First-principles data

According to non-SCC DFTB (tight binding), SiO$_{2}$ in C2 (-0.8% biaxial strain in the (010) plane) has a lowest optical phonon at the zone centre (negative if imaginary) of 44.87 cm⁻¹.
According to PBEsol, Zr$_{2}$Co$_{2}$Ag in Immm (-1.5% biaxial strain in the (001) plane) has a lowest optical phonon at the zone centre (negative if imaginary) of 109.8 cm⁻¹.
According to PET-OMat-S (machine-learned potential), Ca$_{3}$MgCu$_{2}$ in P4/mmm (-1% biaxial strain in the (100) plane) has a lowest optical phonon at the zone centre (negative if imaginary) of 67.87 cm⁻¹.
At the PET-OMat-S (machine-learned potential) level, LaCoZn in P$\bar{6}$m2 (on the lattice of LaIrZn) shows a lowest optical phonon at the zone centre (negative if imaginary) of 79.56 cm⁻¹.
According to HISS, layered LiNbO$_{2}$ (+2% biaxial strain in the (10-10) plane, other dimensions held) has a lowest optical phonon at the zone centre (negative if imaginary) of 58.41 cm⁻¹.
According to LDA, Y$_{2}$CuO$_{2}$ in I4/mmm has a lowest optical phonon at the zone centre (negative if imaginary) of 76.07 cm⁻¹.
According to HSE06+D3(BJ), HfSnTe4 in C2/m has a lowest optical phonon at the zone centre (negative if imaginary) of 33.06 cm⁻¹.
At the GFN1-xTB (tight binding) level, B1 GaN (-3% biaxial strain in the (111) plane) shows a lowest optical phonon at the zone centre (negative if imaginary) of 139.3 cm⁻¹.
According to r2SCAN, InGdPtGe$_{2}$ in I$\bar{4}$m2 has a lowest optical phonon at the zone centre (negative if imaginary) of 32.42 cm⁻¹.
At the PBEsol level, LiIrSe2 in R-3m shows a lowest optical phonon at the zone centre (negative if imaginary) of 103.0 cm⁻¹.
According to PBEsol, GaInF4 in C2/c has a lowest optical phonon at the zone centre (negative if imaginary) of 26.27 cm⁻¹, a mean electronic relative permittivity of 3.626 and a long-wavelength refractive index (mean over directions) of 1.904.
According to PET-MAD-S 1.6 (machine-learned potential), FrAgF$_{5}$ in C2/m (+1% biaxial strain in the (010) plane) has a lowest optical phonon at the zone centre (negative if imaginary) of -117.8 cm⁻¹.